1. cubic Yb-Pt compound YbPt [No. 221]: r²SCAN (remark: doubtful: the average over energy may be far from the value at the Fermi level itself, and can even change the other way) DOS within ~0.2 eV of E_F 9.296 states/eV per atom